Computed values

[HSE] α-Al2O3, pair made of Zn incorporated on the Al sublattice and interstitial H, charge +2, spin 1, about C1 symmetry, nucleus: H with 1 O at 0.99 Å, part of the defect, 2.93 Å from the atom with the most spin: smallest-magnitude principal value of the ¹H hyperfine tensor = -1.51 MHz, ¹H hyperfine parameter A_2 (principal values ordered by magnitude) = -3.60 MHz, ¹H HFC A_zz (principal value of largest magnitude) = 4.20 MHz
[transition-state theory on HSE06-D3(BJ)//r²SCAN+rVV10] β-Si3N4(0001), surface coverage 6.0 NH2 nm⁻² and 6.0 NH nm⁻², reaction N-SiHCl2* + NH2 → N-SiHCl(NH2)* + Cl (ligand's substitution by a radical; following N-H* + SiHCl3 → N-SiHCl2* + HCl; the grafted Si is bonded to one NH of the surface), surface supercell of 1.50 nm² (remark: not checked against measurements; a barrierless path may exist; a higher saddle may lie on the way; a lower path may exist): lg(r/s⁻¹) per free surface site, gas → TS, 1 Torr, 100 °C = -1.6, lg(r/s⁻¹) per free surface site, gas → TS, 1 Torr, 200 °C = -0.8, lg(r/s⁻¹) per free surface site, gas → TS, 1 Torr, 300 °C = -0.2, lg(r/s⁻¹) per free surface site, gas → TS, 1 Torr, 400 °C = 0.2
[HSE] monoclinic ZrO2, pair made of Al incorporated on the Zr sublattice and Al incorporated on the Zr sublattice, energetically preferred configuration in each charge state (remark: not checked against measurements): lowest principal value of the defect elastic dipole, q = -2, Fermi energy at the valence-band maximum (expansion positive) = -20.3 eV, elastic dipole tensor, middle principal component, q = -2, E_F at VBM, positive if the defect expands the lattice = -7.7 eV, maximum eigenvalue of the elastic dipole tensor P_ij for q = -2 and E_F = E_VBM (positive = expansive) = -5.8 eV
[RPBE//r²SCAN+rVV10] 2×2 adatom structure of clean Ge(111), reaction SnCl4(g) → SnCl3* + Cl* (dissociative adsorption; SnCl3 goes to the Ge rest atom and Cl to the Ge adatom) at an adatom and the nearest rest atom (bare Ge and bare Ge), surface supercell of 1.66 nm² (remark: not checked against measurements): adsorption energy of the reactant before it reacts (negative values mean binding) = -0.07 eV, reaction energy ΔE, separated reactants → product = -1.03 eV
[GGA-PBEsol] hydroxylated monoclinic HfO2(-111), with 2.3 terminal OH and 2.3 bridging OH per nm², band of the Si-O stretch of O bonded to Hf and Si (one mode per cell) at the reacting site after the step O-H* + Si(nPr)Cl3 → O-Si(nPr)Cl2* + HCl, 1.3 nm² cell (remark: the product may have lower forms): mean bond distance of the stretching bonds = 1.656 angstrom
[HSE06-D3//r²SCAN+rVV10] GaMe3 adsorbed on α-cristobalite SiO2(101) with 4.9 NH2 per nm², coverage 0.61 per nm², intact (remark: not checked against measurements; the surface is metastable, as it has a lower form): adsorption energy E_ads (negative = exothermic) = -1.18 eV
[r²SCAN+rVV10] bilayer of GaSe-type Ga2SSe (S-Ga-Ga-Se from the bottom) with its upper layer shifted 5/6 of the cell's long diagonal from AbbA AccA stacking, sites lettered from the bottom, anions in capitals, AbbA BaaB is at 1/3 (remark: not checked against measurements): relative stacking energy (reference: AbbA BaaB) = 41.08 meV per unit cell, interlayer gap Δz between the interfacial atomic planes = 3.619 angstrom, dipole potential step (upper vacuum relative to lower vacuum) = 442.0 mV
[HSE] wurtzite GaN (P63mc), As on N's site next to interstitial F, charge 0, spin 1/2, about Cs symmetry, nucleus: Ga with 3 N at 1.93 to 1.95 Å, 1 F at 2.15 Å and 1 As at 2.40 Å, 2.4 Å from the atom with the most spin (remark: this charge is never the stable one; the isotropic part lacks core polarization): ⁶⁹Ga principal hyperfine coupling constant (smallest in magnitude) = 10.2 MHz, intermediate-magnitude principal value of the ⁶⁹Ga hyperfine tensor = 12.8 MHz, principal value of A(⁶⁹Ga) with the greatest magnitude = 77.6 MHz